DFT results

Compound; Space group; Case; Theory; Remark; Result
RbKBa2P2; P-4m2, No. 115; 1 + 1 superlattice; r2SCAN meta-GGA; -; hole eff. mass (directional harmonic avg.) 1.272 m0
Rb2InGaAs2H2; P3m1, No. 156; 1 + 1 superlattice; DFT (PBEsol); -; hole eff. mass (directional harmonic avg.) 0.173 m0
RbAgC2; P4_2/mmc, No. 131; -; HSE06 hybrid DFT; doubtful; hole eff. mass (directional harmonic avg.) 1.246 m0
B4SbAsP2; Pm; 2 + 2 superlattice; HSE06 hybrid DFT; -; hole eff. mass (directional harmonic avg.) 0.323 m0
In2Ga2P2AsSb; P-4; 2 + 2 superlattice; DFT (PBEsol); doubtful: the gap is so narrow that the bands may be inverted; hole eff. mass (directional harmonic avg.) 0.061 m0
wurtzite-derived zinc antimony nitride; Cmc2_1, No. 36; -; r2SCAN meta-GGA; -; hole eff. mass (directional harmonic avg.) 0.364 m0
Ag2Au2SnGeO4; P-1, No. 2; 2 + 2 superlattice; DFT (PBEsol); doubtful; hole eff. mass (directional harmonic avg.) 0.415 m0
NaLiB2C2; P-6m2, No. 187; 2 + 2 superlattice; DFT (PBEsol); -; "hole eff. mass (directional harmonic avg.) 0.589 m0; polycrystalline shear modulus in the Voigt-Reuss-Hill approximation 123.4 GPa; Young's modulus (Voigt–Reuss–Hill average) 289.7 GPa; ν (Hill average) 0.173; longitudinal acoustic velocity (polycrystalline average) 11.25 km s⁻¹; speed of sound (shear waves, polycrystal) 7.073 km s⁻¹"